First-principles data

Formula & Symmetry & Method & Result \\
\hline
K3Sc3USe8 & R-3m & r2SCAN+rVV10 & electron density-of-states effective mass 2.9 m_e; N_C (300 K) 1.2e+20 per cm³; CB1–CB2 separation within the CBM spin channel 0.26 eV; separation between the spin-up and spin-down conduction band minima 0.57 eV; hole eff. mass 1.1 m_e; valence-band density-of-states effective mass 1.1 m_e \\
Ca2Te3O8 & P-1 & DFT (r2SCAN) & electron density-of-states effective mass 2.8 m_e; N_C (300 K) 1.2e+20 per cm³; energy offset of the second conduction band from the first 0.21 eV; hole eff. mass 2.7 m_e; valence-band density-of-states effective mass 3.6 m_e; effective density of states in the valence band at 300 K 1.7e+20 per cm³ \\
DyFe3(BO3)4 & P3121 & r2SCAN+U & electron density-of-states effective mass 23 m_e; N_C (300 K) 2.8e+21 per cm³; CB1–CB2 separation within the CBM spin channel 0.00 eV; hole eff. mass 4.5 m_e; valence-band density-of-states effective mass 4.4 m_e; effective density of states in the valence band at 300 K 2.3e+20 per cm³ \\
Zn5TeSe4 & R3m & DFT (r2SCAN) & electron density-of-states effective mass 0.13 m_e; N_C (300 K) 1.1e+18 per cm³; energy offset of the second conduction band from the first 0.89 eV; hole eff. mass 0.67 m_e; valence-band density-of-states effective mass 1.7 m_e; effective density of states in the valence band at 300 K 5.4e+19 per cm³ \\